Cu2Au7Zn3 (P-62m) / GGA-PBEsol (remark: doubtful: it includes the strain energy of another functional's geometry) / energy of mixing ΔE_mix (reference states: Cu3Zn and Au3Zn, both in space group P-6m2): 6.024 meV per atom